We ran HSE06+D3 on CIP (#59) and found that its mean atomic volume is 36.9 A^3/atom.